DFT results

We ran r2SCAN+rVV10 on In2SbTe (P4/mmm, no. 123) and found that its volume is 28.5 Å³ per atom. We ran r2SCAN+rVV10 on W2CuAl5 (P-4m2) and found that its volume is 14.3 Å³ per atom. We ran r2SCAN on Cu3Zr4 (I4/mmm, no. 139) and found that its volume is 18.2 Å³ per atom. When Zn15Mg2Sr2 (R-3m, no. 166) is calculated with r2SCAN, the formation energy from the elements is -0.19 eV/atom. We ran r2SCAN+rVV10 on a (10-1)-oriented CuZr2Si2 surface (C2/m, no. 12) and found that its surface formation energy is 2.24 J/m². We ran r2SCAN on a (111)-oriented Zn5Au5Nd2 surface (Pmmm, no. 47) and found that its E_vac − EF is 4.19 eV. When Sn7FeHg8Ag16Se8S24 (Cm, no. 8) is calculated with r2SCAN+rVV10, the calculated density is 5.90 g/cm^3, the energy above the convex hull of competing phases is 44 meV/atom, the energy of cohesion is 3.10 eV/atom and the DOS at EF is 0.16 per eV per atom. When BiTlO3 (Pna21, no. 33) is calculated with rev-vdW-DF2, the formation energy from the elements is -1.02 eV/atom. We ran HSE06 on In3LaI6 (P21/c, no. 14) and found that its computed bandgap energy is 2.76 eV. When Mo3CoSb4O4F36 (P1, no. 1) is calculated with r2SCAN+rVV10, the calculated density is 3.92 g/cm^3, the energy above the convex hull of competing phases is 71 meV/atom and the energy of cohesion is 3.98 eV/atom. We ran a hydrogen-like model (on r2SCAN's band mass) on a Li_{i} center in HgCu2SiTeS3 (Cm, no. 8) (remark: a hydrogen-like estimate) and found that its donor level below the CBM is 0.01 eV and its depth of the defect's deepest level from the nearer band edge is 0.01 eV. We ran r2SCAN on Mg16Hf7NbO32 (C2/m) (remark: the magnetic order is undecided) and found that its largest local moment is 0.45 μB, its Js is 0.02 T and its energetic preference for ferromagnetism over the lowest-lying alternative ordering is 0.0 meV per magnetic atom. When Ga2CuAsS2 (I-4m2, no. 119) is calculated with a search for surface states (r2SCAN), the computed in-gap extent of unoccupied surface states below the bulk CBM is 0.00 eV, the computed band gap narrowing due to occupied surface states is 0.00 eV and the computed combined extension of occupied and unoccupied surface states into the gap is 0.00 eV. When SnCdCuAgSe4 (I-4, no. 82) is calculated with r2SCAN, the volume is 26.2 Å³ per atom. When In3Ca8 (P-1, no. 2) is calculated with r2SCAN+rVV10 (remark: the magnetic order is undecided), the largest local moment is 0.10 μB, the Js is 0.02 T and the magnitude of the spin polarization at the Fermi level is 42 %. When In2RhLa (Cmcm, no. 63) is calculated with r2SCAN, the average energy of a set of vacancies is 1.14 eV. When In2AsSe (P4/mmm, no. 123) is calculated with r2SCAN, the calculated density is 6.71 g/cm^3, the energy above the convex hull of competing phases is 122 meV/atom, the energy of cohesion is 2.96 eV/atom and the DOS at EF is 0.22 per eV per atom. We ran r2SCAN+D4 on Li4OI2 (I4/mmm) and found that its G-modulus is 16 GPa and its E is 39 GPa. As measured, Be (P63/mmc) has a density of 1847.7 kg/m³ (293 K) and a cohesive energy of 3.36 eV per atom (heat of atomization). When Be (beryllium) (P63/mmc, no. 194) is calculated with r2SCAN, the calculated density is 1.89 g/cm^3, the energy above the convex hull of competing phases is -1 meV/atom, the energy of cohesion is 3.80 eV/atom and the DOS at EF is 0.06 per eV per atom. When a Bi_{Se} center in ZnErRbSe3 (Cmcm, no. 63) is calculated with r2SCAN+rVV10, against HSE06's band edges (remark: 4f levels left out), the donor level below the CBM is 2.18 eV, the acceptor ionization energy is 1.67 eV and the depth of the defect's deepest level from the nearer band edge is 1.37 eV. We ran HSE06+D3 on Bi2Se3 (bismuth selenide) (Pnma, no. 62) and found that its magnetization M is 0.00 μ_B/atom. We ran r2SCAN on Cu15Al4Sn (P4/m) and found that its formation energy from the elements is -0.13 eV/atom. We ran r2SCAN+U+rVV10 on WHf2O6 (C2/m, no. 12) and found that its incompressibility is 217 GPa. When GaNaSiO4 (P63, no. 173) is calculated with r2SCAN, the incompressibility is 54 GPa. We ran HSE06 on Bi15ScO24 (Pm) and found that its computed bandgap energy is 2.53 eV. When the (100) surface of AgSbTe (C2/m) is calculated with r2SCAN, the E_vac − EF is 4.49 eV. When CuDy2Ge2O8 (Cm, no. 8) is calculated with HSE06 (remark: 4f levels left out), the computed bandgap energy is 4.08 eV. We ran r2SCAN on IrAg2O4 (C2/m, no. 12) and found that its incompressibility is 116 GPa. We ran HSE06 with spin-orbit coupling on Bi3Pb5 (I4/mcm, no. 140) and found that its computed bandgap energy is 0.00 eV. When α-cadmium diphosphide is calculated with r2SCAN, the incompressibility is 62 GPa. When Cr11Si24Te (C2, no. 5) (non-spin-polarized) is calculated with r2SCANh, the volume is 12.1 Å³ per atom. We ran vdW-DF3-opt2 on Th2PI2 (P-3m1, no. 164) and found that its magnetization M is 0.00 μ_B/atom.